DFT results

HSE run on tetragonal Al₂CaTe₄ (space group I422, tetragonal) finished: compression modulus = 28 GPa
EAM (force field) run on tetragonal Ag₈Zr (space group I4/mmm, tetragonal) finished: compression modulus = 93 GPa
SevenNet-l3i5 (machine-learned potential) run on tetragonal Cr₂Ta₃ (space group I4/mmm, tetragonal) finished: compression modulus = 201 GPa
r²SCAN+rVV10 run on monoclinic Br₂HgPb₂S₂ (space group C2/m, monoclinic) finished: compression modulus = 25 GPa